Calculated properties

Formula; Symmetry; System; Theory; Result
Pb2ZnO2Br2; C2/m; on the lattice of Pb2ZnO2I2; HSE06; calculated min. direct gap 3.515 eV
OsLaSi3; I4mm, no. 107; under biaxial strain of -1% in the (001) plane; rev-vdW-DF2; "electronic density of states near the Fermi level (within about 0.2 eV) 0.378 states/eV per atom; ΔE vs. the undeformed cell 2.356 meV per atom; mean in-plane normal stress in the tension-positive convention -2.115 GPa"